Q: What does TM give for Sr2H3B5O11 (space group C2)?
A: The calculated widest band gap in the vicinity of the Fermi level is 5.339 eV and the calculated occupied-unoccupied gap is 5.339 eV.